VHfTaC3 (P3m1), +1.5% biaxial strain in the (0001) plane, other dimensions held
functional: DFT (PBE)
mean distance to the nearest neighbour: 2.216 Å
shortest distance from C to its first shell of neighbours: 2.173 Å
longest distance from C to its first shell of neighbours: 2.333 Å

Ge3Si3N8 (P-6), [0001] axis strained uniaxially by +1%
functional: DFT (PBEsol)
mean transverse strain: -0.199 %

intermetallic Au5Pd3Sn8 (P-3m1), constrained to the Au5Cu3Sn8 lattice
functional: r2SCAN meta-GGA
density of states within about 0.4 eV of the Fermi level: 0.374 states/eV per atom

ZrPt2Se6 (zirconium platinum selenide) (P-3m1)
functional: rev-vdW-DF2
density of states within about 0.2 eV of the Fermi level: 0.157 states/eV per atom

Zr2HfSnTe8 (zirconium hafnium tin telluride), two-dimensional (2D) nanosheet, both in-plane lattice constants changed by -0.8%
functional: DFT-LDA
work function: 5.4 eV

InGaO3 (indium gallium oxide) (R32), +0.5% isotropic strain within the (0001) plane
functional: DFT (PBEsol)
calculated smallest direct gap: 1.748 eV
observed: unstrained InGaO3 (β-Ga2O3 type, C2/m): band gap = 3.3 eV (approximate)

Cs6AuCuO2 (cesium gold copper oxide) (P-6m2), +1% isotropic strain within the (0001) plane
functional: DFT (PBEsol)
remark: doubtful
lattice constant c: 6.950 Å
strain normal to the (0001) plane: -0.198 %

Ba2PSbS6 (Fm-3m)
functional: MACE-MPA-0 (machine-learned potential)
volume: 24 Å³/atom